Simulation summary

Na$_{2}$Li$_{2}$SrP$_{2}$ (space group R-3m, #166) by DFT-PBEsol => bulk elastic modulus 37 GPa
TaVN$_{2}$ (space group P-6, #174) by PET-OMat-S (machine-learned potential) => bulk elastic modulus 302 GPa
wolframite InTaO4 (space group P2/c) by PET-OMAD-S (machine-learned potential) => bulk elastic modulus 175 GPa [experiment: bulk modulus = 179 GPa (wolframite)]
Rb$_{2}$SrO$_{2}$ (space group P-3m1, #164) by PBEsol+D3 (remark: doubtful: it relaxed to a cell whose proportions differ from the given one's by over 8%) => bulk elastic modulus 25 GPa
Ti$_{2}$TaSi$_{6}$ (space group C222, #21) by PET-OMAD-S (machine-learned potential) => bulk elastic modulus 151 GPa
TaMo2Cu6Al3 (space group Cmmm) by EAM (force field) (remark: doubtful: it relaxed to a cell whose proportions differ from the given one's by over 8%) => bulk elastic modulus 110 GPa
HfWO$_{4}$ (space group Cmmm, #65) by DFT-PBEsol => bulk elastic modulus 248 GPa
NbFePt2 (space group P4/mmm) by DFT-PBEsol => bulk elastic modulus 262 GPa
MgAlAsO (space group Pca2$_{1}$, #29) by MACE-MPA-0 (machine-learned potential) => bulk elastic modulus 74 GPa
Si3N2O3 (space group Cmcm) by DFT-PBEsol => bulk elastic modulus 235 GPa
Al$_{2}$Se$_{2}$Te (space group I4$_{1}$md, #109) by PET-OMAD-S (machine-learned potential) => bulk elastic modulus 24 GPa
In$_{4}$GaP$_{4}$As (space group I-4m2, #119) by DFT-PBEsol => bulk elastic modulus 67 GPa
In$_{2}$Ga$_{2}$PSbN$_{2}$ (space group Pm, #6) by PET-OMat-S (machine-learned potential) => bulk elastic modulus 75 GPa
YAlSn (space group P-6m2, #187) by DFT-PBEsol => bulk elastic modulus 71 GPa
MnAlSi (space group I4/mmm, #139) by PET-OMat-S (machine-learned potential) => bulk elastic modulus 127 GPa
Ti$_{4}$WC$_{4}$ (space group I4/m, #87) by GFN1-xTB (tight binding) => bulk elastic modulus 255 GPa
Fe$_{3}$CoPd$_{2}$ (space group P4/mmm, #123) by DFT-PBEsol => bulk elastic modulus 199 GPa
As$_{4}$O$_{7}$ (space group P-1, #2) by DFT-PBEsol => bulk elastic modulus 36 GPa
Li2Zn2PSb (space group R3m) by DFT-PBEsol => bulk elastic modulus 56 GPa
AlB2 (space group P6/mmm) by DFT-PBEsol => bulk elastic modulus 192 GPa [experiment: bulk modulus = 170 GPa]
ScSn2TaO6 (space group Amm2) by DFT-PBEsol => bulk elastic modulus 113 GPa
Ti$_{3}$MoGe$_{2}$ (space group P4/mmm, #123) by DFT-PBEsol => bulk elastic modulus 149 GPa
LiTl2AlCl6 (space group Fm-3m) by SevenNet-0 (machine-learned potential) => bulk elastic modulus 26 GPa
Ru$_{2}$Al$_{2}$Ge (space group P-3m1, #164) by DFT-PBEsol => bulk elastic modulus 174 GPa
half-Heusler NbIrGe (space group F-43m) by DFT-PBEsol => bulk elastic modulus 208 GPa
HfNb$_{2}$O$_{4}$ (space group I4$_{1}$/amd, #141) by DFT-PBEsol => bulk elastic modulus 257 GPa
La$_{4}$Al$_{3}$PtGe$_{4}$ (space group C2, #5) by PET-OMAD-S (machine-learned potential) => bulk elastic modulus 78 GPa
Cu2ZnGeSe3Te (space group Cm) by PET-MAD-S 1.6 (machine-learned potential) => bulk elastic modulus 60 GPa
IrNiCuAl$_{3}$ (space group P4mm, #99) by PET-OMat-S (machine-learned potential) => bulk elastic modulus 160 GPa
TiMoNiAu (space group P4mm) by SevenNet-l3i5 (machine-learned potential) (remark: doubtful: the cell is unstable against strain in DFT) => bulk elastic modulus 140 GPa
W$_{2}$Ru$_{2}$CN (space group Imm2, #44) by PET-OMAD-S (machine-learned potential) => bulk elastic modulus 314 GPa
LaYIr$_{2}$B$_{2}$N$_{2}$ (space group P4mm, #99) by DFT-PBEsol => bulk elastic modulus 211 GPa